First-principles data

rev-vdW-DF2 gives solid Os(tfac)2(CO)2 (ordered model of a disordered molecular solid, space group P-1, 2 formula units in the primitive cell, assumed isostructural with the ruthenium analog) a ⟨Os–C⟩ of 1.873 Å, a ⟨Os–O⟩ of 2.079 Å, a nearest F–H distance between neighboring molecules of 2.25 Å, a nearest O–H distance between neighboring molecules of 2.38 Å, a shortest intermolecular F···F distance of 2.75 Å and a nearest Os–C distance between neighboring molecules of 4.32 Å.